compound & space group & theory & remark & ΔH$_{f}$ [eV atom⁻¹] \\
\hline
LaZnPb & P63mc & BLYP & doubtful: it includes the strain energy of another functional's geometry & -0.38 \\
Y$_{2}$Pd$_{4}$In$_{3}$ & #164 & AM05 & doubtful: it includes the strain energy of another functional's geometry & -0.71 \\
B$_{6}$P$_{5}$As & #8 & BEEF-vdW & doubtful: it includes the strain energy of another functional's geometry & -0.34 \\
ZnGa$_{2}$HfO$_{6}$ & #187 & rev-vdW-DF2 & - & -2.04 \\
TaNi$_{2}$P$_{2}$ & #164 & GGA-PBEsol & - & -0.70 \\
Cu7Al & I4/mmm & OFR2 & doubtful: it includes the strain energy of another functional's geometry & -0.09 \\
SnGePb$_{8}$ & #44 & GGA-PBEsol & - & 0.29 \\
MgCd2Sn2O5 & Cm & LDA & doubtful: it includes the strain energy of another functional's geometry & -1.63 \\